DFT results

We ran DD-RSH-CAM on interstitial Cr in 2H-WS2 (P63/mmc) and found that its nearest-neighbor Cr-S distance (charge state +2) is 2.44 Å, its nearest-neighbor Cr-S distance (charge state +1) is 2.48 Å and its nearest-neighbor Cr-S distance (charge state 0) is 2.48 Å.